DFT results

RbBC4N4 (I41/a), Si substituting for B, 1 in 4 by BEEF-vdW (remark: doubtful: it includes the strain energy of another functional's geometry) => energy of substitution 2.61 eV
1T-TiSe2, Ge substituting for Se (Ge_Se), 1 out of 18 by MS-PBEl (remark: doubtful: it includes the strain energy of another functional's geometry) => energy of substitution 2.85 eV
orthorhombic Ba2In2O5, Zn substituting for In (Zn_In) (6-fold site), 1 out of 8 by r²SCAN => energy of substitution 2.29 eV
SrMgPdAg (R3m), Ni substituting for Pd, 1 in 8 by GGA-PBEsol => energy of substitution 1.31 eV
InGa3Sb4 (Pm), Ge substituting for Ga (site 2 of 3), 1 in 12 by HSE (remark: doubtful) => energy of substitution 1.39 eV
Ti2Pd9Al (P4/mmm), Pb substituting for Al, 1 in 4 by r²SCAN => energy of substitution 1.39 eV
Hf3Ta4NbC8 (P2/m), Sc substituting for Ta (site 1 of 3), 1 in 8 by r²SCAN => energy of substitution -0.53 eV
RbPt2S3 (R-3m, No. 166), Co substituting for Pt (Co_Pt) (6-fold site), 1 out of 8 by GGA-PBEsol => energy of substitution 0.67 eV
NiAu2In (P4/mmm), Pt substituting for Au, 1 in 16 by r2SCAN+rVV10 => energy of substitution -0.62 eV
LaSc3Al8 (Cm, No. 8), Ti substituting for Sc (Ti_Sc) (next to 12 Al, 3 La and 1 Sc), 1 out of 9 by HSE => energy of substitution 0.97 eV
KTe3O6F (R-3), Ba substituting for K, 1 in 4 by GGA-PBEsol => energy of substitution -1.00 eV
BaAg2SnSe3Te (P1, No. 1), Zn substituting for Ag (Zn_Ag) (site 1 of 2), 1 out of 8 by GGA-PBEsol => energy of substitution 0.07 eV
Zn3S2Se (P-4m2, No. 115), Bi substituting for Se (Bi_Se), 1 out of 8 by r2SCAN+D3(BJ) (remark: doubtful: it includes the strain energy of another functional's geometry) => energy of substitution 3.17 eV
BaMn2Bi2 (I4/mmm, No. 139), Se substituting for Bi (Se_Bi), 1 out of 10 by r2SCAN+rVV10 (remark: not the ground state; doubtful: it includes the strain energy of another functional's geometry) => energy of substitution -1.30 eV
ordered Sc3PTe1.5S0.5 (P-1, No. 2), N substituting for P (N_P), 1 out of 6 by SG4 => energy of substitution 0.37 eV
ordered Mg0.75Cd0.25S (P-43m, No. 215), Se substituting for S (Se_S), 1 out of 16 by r²SCAN => energy of substitution 0.37 eV
La7Pt2Te2 (Imm2, No. 44), Sr substituting for La (Sr_La) (3-fold site), 1 out of 21 by vdW-DF (remark: doubtful: it includes the strain energy of another functional's geometry) => energy of substitution -0.07 eV
wolframite-type GaTaO4 (P2/c), Na substituting for Ta, 1 in 8 by r2SCAN+rVV10 => energy of substitution 13.46 eV
Ba2HfMoO6 (Fm-3m), K substituting for Ba, 1 in 8 by GGA-PBEsol (remark: doubtful) => energy of substitution 1.46 eV
Zr5Ge3 (Fmmm, No. 69), Sb substituting for Ge (Sb_Ge) (9-fold site), 1 out of 12 by MACE-MPA-0 (machine-learned potential) => energy of substitution 0.70 eV
LiScTi2O6 (Pmc21, No. 26), Zn substituting for Li (Zn_Li), 1 out of 4 by r2SCAN+rVV10 (remark: doubtful: it includes the strain energy of another functional's geometry) => energy of substitution 2.78 eV
UNiB4 (I4/mmm), C substituting for B (3-fold site), 1 in 32 by SevenNet-0 (machine-learned potential) => energy of substitution 0.88 eV
Sc2InSe (R-3m), Sn substituting for In, 1 in 7 by PET-OMat-S (machine-learned potential) => energy of substitution -0.45 eV
Sr2GeO4 (P21/c, No. 14), P substituting for O (P_O) (site 1 of 4), 1 out of 16 by MACE-MPA-0 (machine-learned potential) => energy of substitution 5.46 eV
Zr4InN3 (P63/mmc), C substituting for N (site 2 of 2), 1 in 18 by HSE => energy of substitution 1.17 eV
thortveitite-type In2Ge2O7 (C2/m, No. 12), Cr substituting for Ge (Cr_Ge), 1 out of 8 by r2SCAN+rVV10 => energy of substitution -0.60 eV
CaY2ZrP4 (P2/m), Nb substituting for Zr, 1 in 4 by MS-B86bl (remark: doubtful: it includes the strain energy of another functional's geometry) => energy of substitution 1.91 eV
ilmenite-type ZnSiO3 (R-3, No. 148), In substituting for Zn (In_Zn), 1 out of 8 by r2SCAN+D3(BJ)-ATM => energy of substitution 2.94 eV
Sr2MgIr4Sb3 (C222, No. 21), Pt substituting for Ir (Pt_Ir) (site 1 of 3), 1 out of 12 by HSE => energy of substitution -0.29 eV
hcp Fe, Si on a lattice site (Si_Fe), 1 out of 36 by GGA-PBEsol (remark: doubtful) => energy of substitution -1.11 eV
HfW2MoSi8 (Fmmm), As substituting for Si (next to 1 Mo, 5 Si and 4 W), 1 in 16 by DFT-LDA (remark: doubtful: it includes the strain energy of another functional's geometry) => energy of substitution 0.75 eV
Sc3Ir2Ga3 (P31m, No. 157), Hf substituting for Sc (Hf_Sc), 1 out of 9 by GGA-PBEsol => energy of substitution 0.05 eV